* triclinic ordered HfSnTe1.5S0.5Se2 (P1, no. 1): r²SCAN average distance from Te to its 2 nearest neighbors 2.747 angstrom
* ordered TlGaSe$_{0.5}$TeS$_{0.5}$ (#6): GGA-PBEsol average distance from Te to its 2 nearest neighbors 2.643 angstrom, average distance from S to its 2 nearest neighbors 2.326 angstrom
* In2Ga2TeSe3 (Fmm2): GGA-PBEsol average distance from Te to its 2 nearest neighbors 2.637 angstrom
* BiSSb$_{3}$Te$_{5}$ (#8): PBE+D3(BJ) average distance from Te to its 2 nearest neighbors 2.978 angstrom
* SeTe$_{11}$ (#5): PBE+D3(BJ) average distance from Te to its 2 nearest neighbors 2.886 angstrom, average distance from Se to its 2 nearest neighbors 2.710 angstrom